Simulation summary

[LAK with a full core hole on r2SCAN geometries] a-InGaZnO4 (low density, 5.53 g/cc), O atom (neighbours Ga at 1.80 Å (which has 4 O), Zn at 1.95 Å (4 O), In at 2.08 Å (3 O); 1.72 Å from the defect) at an O vacancy (charge 0; the missing O was bonded to 3 In and 1 Ga; nearest metals In at 2.2 Å, Ga at 2.2 Å, In at 2.4 Å, In at 2.8 Å and In at 3.0 Å), smeared by 1 eV, energy axis anchored to the peak position measured for ZnO (remark: such values missed their lab check; a learned potential made the glass): onset of the O K-edge absorption (where the cross-section reaches 0.25 Mb) = 531.72 eV, centroid of the O K-edge absorption (over 528 to 548 eV) = 538.61 eV, peak energy of the O K-edge absorption (1st of 2 peaks) = 536.2 eV, peak energy of the O K-edge absorption (2nd of 2 peaks) = 543.1 eV